First-principles data

Task: estimate the DFT (r2SCAN) result for CuHfZrS4 in Imma, #74.
Answer: quadrupole coupling size (Hf) 393 MHz, highest NQR line (Hf) 76.5 MHz, field gradient Vzz (Zr) 1.87 ×10²¹ V/m², field gradient's asymmetry (Zr) 0.80, quadrupole coupling size (Zr) 7.96 MHz and highest NQR line (Zr) 2.18 MHz